- KMg$_{4}$Sb$_{3}$ [R$\bar{3}$m, rhombohedral]: PBEsol directionally averaged hole effective mass (harmonic mean) 0.257 m_e, polycrystalline shear modulus in the Voigt-Reuss-Hill approximation 18.93 GPa, E$_{VRH}$ 46.78 GPa, C11 65.97 GPa, C12 25.29 GPa
- Cs4Br3I [Cmmm]: GAM (remark: doubtful) directionally averaged hole effective mass (harmonic mean) 1.944 m_e
- SrPbO2 [Pmc21]: HSE06 directionally averaged hole effective mass (harmonic mean) 0.382 m_e
- Pb$_{2}$ZnSeS$_{2}$ [C2/c, monoclinic]: PBEsol (remark: doubtful) directionally averaged hole effective mass (harmonic mean) 0.329 m_e
- Ag2ZnTiTe4 [I-4]: N12 directionally averaged hole effective mass (harmonic mean) 0.482 m_e
- BaHfS$_{3}$ [R$\bar{3}$c, rhombohedral]: PBEsol directionally averaged hole effective mass (harmonic mean) 0.294 m_e
- GaAl$_{2}$BN$_{4}$ [I$\bar{4}$2m, tetragonal]: vdW-DF2 directionally averaged hole effective mass (harmonic mean) 0.621 m_e
- SrPdH$_{6}$ [R$\bar{3}$m, rhombohedral]: PBEsol directionally averaged hole effective mass (harmonic mean) 0.379 m_e, polycrystalline shear modulus in the Voigt-Reuss-Hill approximation 25.32 GPa, E$_{VRH}$ 62.08 GPa, C11 76.01 GPa, C12 18.48 GPa
- InAsS4 [I-4]: TASK directionally averaged hole effective mass (harmonic mean) 1.034 m_e
- HfThCl8 [I-4m2]: PBEsol directionally averaged hole effective mass (harmonic mean) 1.050 m_e, polycrystalline shear modulus in the Voigt-Reuss-Hill approximation 22.52 GPa, E$_{VRH}$ 57.38 GPa, maximum zone-centre vibrational frequency of the computational cell 344.6 cm^-1, Hill-averaged Poisson ratio 0.274, aggregate compressional wave velocity V$_{P}$ 3.912 km/s
- Rb$_{3}$InH$_{6}$ [Fm$\bar{3}$m, cubic]: LDA (VWN) directionally averaged hole effective mass (harmonic mean) 1.949 m_e
- ordered AlP$_{0.25}$As$_{0.75}$ [Pmm2, orthorhombic]: AM05 (remark: doubtful) directionally averaged hole effective mass (harmonic mean) 0.284 m_e
- AgInSnTe$_{2}$Se$_{2}$ [P1, triclinic]: PBEsol+D3(BJ) directionally averaged hole effective mass (harmonic mean) 0.183 m_e
- Ag$_{2}$CdSiSSe$_{3}$ [Cm, monoclinic]: r²SCAN (remark: doubtful) directionally averaged hole effective mass (harmonic mean) 0.746 m_e
- Be$_{3}$HgS$_{4}$ [P$\bar{4}$3m, cubic]: r²SCAN directionally averaged hole effective mass (harmonic mean) 0.534 m_e, maximum zone-centre vibrational frequency of the computational cell 550.8 cm^-1, ΔE$_{mix}$ vs. F$\bar{4}$3m BeS and F$\bar{4}$3m HgS 108.3 meV/atom
- SnGe$_{2}$SiTe$_{8}$ [P$\bar{4}$, tetragonal]: PBEsol directionally averaged hole effective mass (harmonic mean) 0.384 m_e, polycrystalline shear modulus in the Voigt-Reuss-Hill approximation 5.40 GPa, E$_{VRH}$ 14.31 GPa, C11 25.26 GPa, C12 0.52 GPa
- Ba$_{3}$O$_{2}$S [P$\bar{3}$m1, trigonal]: r²SCAN directionally averaged hole effective mass (harmonic mean) 0.945 m_e
- NH$_{4}$At [Imm2, orthorhombic]: N12 directionally averaged hole effective mass (harmonic mean) 1.212 m_e, polycrystalline shear modulus in the Voigt-Reuss-Hill approximation 2.72 GPa, E$_{VRH}$ 6.91 GPa, Hill-averaged Poisson ratio 0.269, aggregate compressional wave velocity V$_{P}$ 1.573 km/s
- AgAlSiTe3Se [P1]: r²SCAN (remark: doubtful) directionally averaged hole effective mass (harmonic mean) 1.127 m_e
- ordered MgSe$_{0.5}$S$_{1.5}$ [Pm, monoclinic]: PBEsol (remark: doubtful: it relaxed to a cell whose proportions differ from the given one's by over 8%) directionally averaged hole effective mass (harmonic mean) 0.604 m_e, maximum zone-centre vibrational frequency of the computational cell 476.3 cm^-1, ΔE$_{mix}$ vs. R$\bar{3}$m MgSe$_{2}$ and R$\bar{3}$m MgS$_{2}$ 14.27 meV/atom
- Sr$_{2}$Ca$_{2}$As$_{2}$S [I4/mmm, tetragonal]: r²SCAN-L directionally averaged hole effective mass (harmonic mean) 0.455 m_e
- Cd$_{3}$Zn$_{3}$Se$_{5}$Te [P3m1, trigonal]: r²SCAN directionally averaged hole effective mass (harmonic mean) 0.313 m_e
- Rb$_{5}$NaH$_{6}$ [P$\bar{6}$2m, hexagonal]: r²SCAN directionally averaged hole effective mass (harmonic mean) 2.432 m_e, maximum zone-centre vibrational frequency of the computational cell 826.7 cm^-1, ΔE$_{mix}$ vs. P63/mmc NaH and P63/mmc RbH 29.79 meV/atom
- rhombohedral TiZrHfS6 [R3]: optB88-vdW directionally averaged hole effective mass (harmonic mean) 0.625 m_e
- BaScGaTe4 [P-42m]: r²SCAN directionally averaged hole effective mass (harmonic mean) 0.619 m_e
- BeCdHgTe$_{3}$ [P3m1, trigonal]: r²SCAN directionally averaged hole effective mass (harmonic mean) 0.189 m_e
- NaAgGe2H6 [Pm]: TASK directionally averaged hole effective mass (harmonic mean) 1.122 m_e
- CaMgS$_{2}$O$_{8}$ [P$\bar{3}$m1, trigonal]: r²SCAN (remark: doubtful) directionally averaged hole effective mass (harmonic mean) 2.602 m_e
- hexagonal Na$_{3}$P [P6$_{3}$/mmc, hexagonal]: LDA directionally averaged hole effective mass (harmonic mean) 0.254 m_e
- Ga$_{5}$P$_{3}$Se$_{3}$ [Pmm2, orthorhombic]: optB88-vdW directionally averaged hole effective mass (harmonic mean) 0.500 m_e
- Ag$_{2}$ZnHfTe$_{4}$ [I$\bar{4}$, tetragonal]: N12 directionally averaged hole effective mass (harmonic mean) 0.514 m_e
- Hf2N2Se [P63/mmc]: TASK directionally averaged hole effective mass (harmonic mean) 0.428 m_e